Calculated properties

r2SCAN+rVV10 predicts that monoclinic Sr4PI5 in C2/m has an energy above hull of 13 meV/atom, a cohesive energy of 3.70 eV/atom, a density of 4.19 g/cm³ and a formation energy with spin-orbit coupling of -1.827 eV/atom.